{"compound": "Ta8Se7S7", "space_group": "R3", "method": "r2SCAN+rVV10", "energy of formation [eV per atom]": -1.07}
{"compound": "lutetium hydride oxide", "space_group": "F-43m", "method": "DD-r2SCANH with spin-orbit coupling", "excess of the least direct gap over the band gap by DD-r2SCANH [eV]": 0.55}